Si(001)-(2×1)-H surface with the in-plane lattice strained −3.0% from its unstrained value, reaction PH3(g) + H* → PH2* + H2(g) (exchange with a surface group; the two bonds swap partners) at a surface Si atom, surface supercell of 2.22 nm²
functional: transition-state theory on r2SCAN+rVV10
remark: not checked against measurements
lg(r/s⁻¹) per free surface site, gas → TS, 1 Torr, 400 °C: -11.6
lg(r/s⁻¹) per free surface site, gas → TS, 1 Torr, 600 °C: -8.2
lg(r/s⁻¹) per free surface site, gas → TS, 1 Torr, 800 °C: -6.0
lg(r/s⁻¹) per free surface site, gas → TS, 1 Torr, 1000 °C: -4.5